1. amorphous InGaZnO4 of low density (5.53 g/cm³), O atom (bonded to 1 In and 2 Ga; 2.94 Å from the defect) at an O vacancy holding two H (charge +2; as one H on metal and a hydroxyl; the missing O was bonded to 2 In and 2 Zn; nearest metals In at 1.9 Å, In at 2.1 Å, Zn at 2.4 Å, Zn at 3.1 Å and Ga at 3.6 Å): LAK on r²SCAN geometries (remark: such values missed their lab check; a learned potential made the glass) ¹⁷O quadrupolar coupling constant C_Q 5.44 MHz